DFT results

compound & space group & system & method & result \\
\hline
tetragonal ordered AgAl$_{0.5}$Ga$_{0.5}$S$_{2}$ & I-4, tetragonal & 1 + 1 superlattice & HSE06 & formation energy -0.76 eV per atom \\
orthorhombic AuPd$_{3}$Ni$_{2}$ & Cmmm, orthorhombic & - & EAM (force field) & isotropic shear modulus μ (Hill approximation) 45.88 GPa; VRH Young's modulus 126.0 GPa; Γ-point frequency of the computational cell's topmost phonon branch 219.5 1/cm; isotropic Poisson ratio (VRH) 0.374; longitudinal wave velocity of the polycrystalline aggregate 4.273 km s⁻¹; aggregate shear-wave velocity V$_{S}$ 1.920 km s⁻¹ \\
monoclinic CuCoWTi & Pm, monoclinic & - & PBEsol & mean interatomic distance between copper and its 9 nearest neighbouring atoms 2.554 angstrom \\
chromium sulfide chloride (CrSCl) & - & sheet, two layers, turned 180°, Cl over Cl & rVV10 & largest atomic spin magnetic moment 2.826 μ_B; binding energy per unit area between the two layers 0.311 J/m² \\